Compound  Symmetry  Case  Method  Remark  Result
perovskite SrZrO3 with 2 Nb for Zr and 1 Sr vacancy in 8 formula units  -  lowest arrangement found, stress-free, space group P1, pseudocubic axes a ≤ b ≤ c  DFT (LDA)  not checked against measurements; the cell is polar, so this may be a frozen ferroelectric's response; includes local shifts around the defects  ionic polarization calculated from formal charges 5.3 μC/cm²
Ni solute at the Σ13 (510)/[001] symmetrical tilt grain boundary of bcc Mo  -  solute coverage of one atom per 0.76 nm²  RPBE  only its sign in r2SCAN was checked against measurements  Rice-Wang embrittlement energy per solute atom, signed negative for embrittlers and positive for cohesion enhancers, solute not redistributed after cleavage 0.03 eV
wurtzite AlN with Ba replacing Al at the 180° domain wall on (11-20)  -  defect in the -1 charge state, armchair inversion domain wall, 1 defect/107 Å² of wall  HSE06 on r²SCAN+rVV10 geometries  not checked against measurements; a deeper place may be missing; uncorrected for its images' field, which can attract the wall  defect binding energy at the domain wall, where positive values favour binding 0.074 eV
subsurface interstitial F under the Sc-terminated ScSi(010) surface  -  axes c < a < b, the most weakly bound atom of an adsorbed layer of 5.2 F atoms/nm² (3 per cell), with the others left on the surface, most stable site 2.15 to 4.3 Å deep  rev-vdW-DF2  -  perpendicular height of fluorine measured from the outermost atoms of the clean surface -3.55 Å; d_min(F–Sc) 2.19 Å; d_min(F–Si) 2.61 Å; distance between F and its nearest F neighbour in the adsorbed layer 5.62 Å; Bader charge of the fluorine atom -0.88 e
ZB GaAs  -  missing As atom complexed with a Zn dopant on a Ga site, charge -1, spin 1/2, about Cs symmetry, nucleus: Ga with 3 As at 2.51 to 2.64 Å and 1 Ga at 2.88 Å, 3.55 Å from the atom with the most spin, mean of 2 alike  hybrid DFT (HSE06)  this charge is never the stable one; the isotropic part lacks core polarization  principal value of A(⁶⁹Ga) closest to zero 230 MHz; middle principal value of A(⁶⁹Ga) by magnitude 238 MHz; ⁶⁹Ga principal hyperfine coupling constant (largest in magnitude) 260 MHz
formation of Al(C2H4)(C2H5)2 and H2 from Al(C2H5)3 and a free H atom via gas-phase abstraction  -  -  transition-state theory with Eckart tunneling on r²SCAN-D4//ωB97X-D3(BJ)  -  log10 rate constant (cm3 molecule-1 s-1, 100 °C, high-P limit) -8.7; log10 rate constant (cm3 molecule-1 s-1, 200 °C, high-P limit) -8.7; log10 rate constant (cm3 molecule-1 s-1, 300 °C, high-P limit) -8.8; log10 rate constant (cm3 molecule-1 s-1, 400 °C, high-P limit) -8.9
2% biaxially compressed free-standing ML 2H-MoS2 containing one Ta_Mo defect  -  -  rev-vdW-DF2  such values missed their lab check  acceptor level (−1/0) above Ev 0.48 eV; acceptor level (−1/0) below Ec 1.33 eV; ε(0/-1) − E_vac -5.58 eV
Ga vacancy near the HfO2/GaN(0001) interface  -  6.1-Å depth in GaN relative to interface 1, (0001) (Ga-polar) GaN face adjoining HfO2, bonded to 4 N atoms  hybrid DFT (HSE06)  one site in one model; a metastable level; the defect moves or rebonds away from this site; this method missed its lab check; includes rebonding  Franck–Condon (vertical) charge transition level, +3 → +2, above the GaN valence band edge 2.60 eV; E_relax after vertical transition (+3 → +2) 1.37 eV; Franck–Condon (vertical) charge transition level, +2 → +3, above the GaN valence band edge -0.18 eV; E_relax after vertical transition (+2 → +3) 1.40 eV; ΔQ (+3/+2) 18.3 amu^½ Å
luzonite-type Ga0.75Al0.25As  -  Sr dopant on an Al site, alloy with an ordered atomic arrangement  DD-RSH-CAM  a charge may not be stable; this method missed its lab check  highest stable charge state 1 e
amorphous oxide with a metal composition of In:Ga:Zn = 3:1:1  -  Zn atom (bonded to 4 O; 2.56 Å from the defect) at interstitial H (charge +1; as a hydroxyl; nearest metals In at 2.4 Å, Zn at 2.6 Å, In at 2.6 Å, In at 2.9 Å and Ga at 3.0 Å)  DFT (r2SCAN)  such values missed their lab check; a learned potential made the glass  ⁶⁷Zn quadrupole coupling C_Q (eQV_zz/h) -15.4 MHz; η (EFG) 0.69
hydroxylated bixbyite In2O3(111), with 3.4 bridging OH per nm²  -  reaction O-H* + InI3 → O-InI2* + HI (first ligand exchange), 1.78 nm² cell  HSE06-D3(BJ)//r²SCAN+rVV10  r2SCAN+rVV10 missed its lab check on barriers; a barrierless path may exist; a lower path may exist; no saddle was found  surface reaction barrier from the adsorbed reactant, E_act 2.32 eV
bimolecular gas-phase exchange InF3 + In(CH3)3 → In(CH3)F2 + In(CH3)2F  -  -  ωB97X-D3(BJ)  -  In–C internuclear separation for the new bond in the first-listed product 2.11 Å; Mayer bond order (MBO) of the newly formed In–C bond in the first product 1.10; In Hirshfeld charge (first product) 0.81 e; In–F internuclear separation for the new bond in the second-listed product 1.98 Å; BO_Mayer(In–F) of the new bond in product 2 0.78; Hirshfeld charge on In in the second product 0.68 e
gaseous AsOF2  -  name: difluorooxoarsenic  binary-encounter-Bethe (BEB) theory on G0W0 levels//ωB97X-D3(BJ)  this method missed its lab check  maximum total electron-impact ionization cross section 6.78 Å²
hydroxylated m-HfO2(-111) with 2.3 terminal and 2.3 bridging OH groups per nm²  -  band of the antisymmetric Hf-O stretch of O bonded to two Hf and Ru (mixed with the antisymmetric Hf-O stretch of O bonded to three Hf and Ru; Ru-C stretch of CH bonded to two C and Ru; one mode per cell) at the reacting site after the step O-H* + RuCp2 → O-Ru(C5H5)* + CpH, simulation cell of 1.3 nm²  r²SCAN+rVV10  not checked against measurements; the product may have lower forms; less sure, as it couples to atoms that were held  infrared intensity I⊥ (per cell, field perpendicular to the surface plane) 4.7 km/mol
Co at the coincidence interface of Rh(111) with N-terminated WC-type TaN(0001)  -  most stable site, one solute atom per 1.00 nm², matched at 16:13 surface cells, rotated by 13.9°, TaN strained by 1.5% and 1.5%  DFT (r2SCAN)  an idealized interface, with no sites tried inside the TaN  solute-to-nearest-N distance for the Co solute 2.10 Å; solute-to-nearest-Rh distance for the Co solute 2.54 Å; net atomic charge of the Co solute (Bader) 0.68 e; atomic magnetic moment of the Co solute, Hirshfeld partitioning 2.15 Bohr magnetons; Voronoi volume VV of solute Co 12.7 Å^3
ZrN(100) surface carrying 1.2 adsorbed fluorine atoms per nm², with no adsorbates beforehand  -  removal of one surface atom as ZrF(g), cell area 0.84 nm²  rev-vdW-DF2//r²SCAN+rVV10  not checked against measurements; an upper bound  energy required for removal at the least strongly held site found, any ligands being taken from the surface 8.66 eV
α-cristobalite SiO2(101) with 4.9 NH2 per 100 Å²  -  etch step (*O)3Si(OH) + H2O(g) + H2O(g) → (*O)2Si(OH)2 + *OH + H2O(g) (H2O breaking the Si-O back bond, with a second H2O as the proton's relay), in-plane cell area of 1.63 nm²  transition-state theory on HSE06-D3(BJ)//r²SCAN+rVV10 with a CCSD(T) cluster correction  r2SCAN+rVV10 missed its lab check on barriers; a lower path may exist; the surface is metastable, as it has a lower form  log10 k (k in s⁻¹, reaction from the adsorbed state, 25 °C) -19.5; log10 k (k in s⁻¹, reaction from the adsorbed state, 250 °C) -6.2; log10 k (k in s⁻¹, reaction from the adsorbed state, 600 °C) 0.8
NbSi2  P6222, no. 180  suspended (10-10)-oriented film, 0.37 nm in thickness,, 5-layer slab, Si-terminated on both sides, outermost Si–Si interlayer spacing 0.66 Å before relaxation, transport along [0001] at 300 K  PBEsol on rescaled r²SCAN geometries  not checked against measurements  width-normalized ballistic conductance 1.84 G₀/nm; ballistic conductance per unit cross-sectional area 0.387 ×10¹⁵ S/m²; ballistic conductance per area normalized to the bulk value 1.10; relative conductivity σ/σ_bulk (constant-τ approximation, same τ for both) 1.23
gas-phase dissociation CuCp(NH3)⁻ → Cu(NH3)⁻ (as loosely held pieces) + Cp  -  -  ωB97M-V//ωB97X-D3(BJ)  not checked against measurements; more diffuse functions might bind the anion more  dissociation energy at 0 K 2.48 eV
the aqueous cleavage of the Si-N bond of Si(NH2)2(OH)-NHSiH3 (a cluster model of silicon nitride) by HF  -  1 further explicit water, etchant at 1 mol/L, associative path  B3LYP-D4/C-PCM  this method missed its lab check; probably overstates the barrier, as another protonated group would leave first; ωB97M-V's Si-N barriers are far below those from measured etch rates  increase in Gibbs energy at 25 °C across the pair of points setting the barrier in ωB97M-V 73.0 kJ/mol
clean Al(111) surface  -  B atom (in BCl2; bonded to 2 Cl, and to 2 Al of the surface) of the adsorbed product of the step BCl3 → BCl2* + Cl*, adsorption density 0.91 nm⁻²  PBEsol ΔSCF on r²SCAN+rVV10 geometries  its lab check passed, but had no case like this; the product may have lower forms  B 1s binding energy (referenced to the Fermi level, calibrated to one measured line) 189.94 eV
gaseous CoCl2(thf)⁺  -  quintet, cation of: dichloro(tetrahydrofuran)cobalt  B2GP-PLYP-D3(BJ)//ωB97X-D3(BJ)  the triplet is spin-contaminated, so the true gap may differ much  ΔE_elec(triplet − quintet) 0.64 eV
a-HfO2/a-In3GaZn2O8 stack  -  In atom (bonded to 5 O at 2.11 to 2.28 Å and 1 N at 2.36 Å; bonded to the added N; 2.7 Å into the amorphous In3GaZn2O8 from the interface) at N on O's site with added H (charge 0; 2.4 Å into the amorphous In3GaZn2O8 from the interface) in a stack  hybrid DFT (HSE06)  one small model of the interface  ground-state IAO charge of In 1.12 e
(001) SrTiO3/SrHfO3 perovskite SL  -  3/1 cation-layer sequence, fully relaxed, Pc symmetry, pseudocubic axes ordered a ≤ b  PBEsol on r²SCAN+rVV10 geometries  this method missed its lab check; its symmetry isn't settled  aa component of the electronic dielectric tensor 5.55; relative permittivity at optical frequencies for E ∥ b 5.55; ε^∞_cc 5.69